Within transition-state theory on optB88-vdW//r2SCAN+rVV10 (no better than guessing on published processes), the initial uptake of HfCl4 with no inhibitor on W(110), with half a layer of O in threefold hollows (2×1) versus amorphous SiO2 with 4.1 OH per nm² (under 10 Pa of precursor) (remark: r2SCAN+rVV10 missed its lab check on sticking probabilities; first steps on ideal surfaces, not a film's selectivity; one patch of a glass that a learned potential made; the limits are for a further step that takes 1 s or no time; the slab has a lower form; this approach missed its lab check on selectivity; uptake on O-covered W may be too high) is found to have a lower limit of log10 of the uptake rate on O-covered W over that on SiO2 (350 °C) of -2.9 and a upper limit of log10 of the uptake rate on O-covered W over that on SiO2 (350 °C) of 0.1.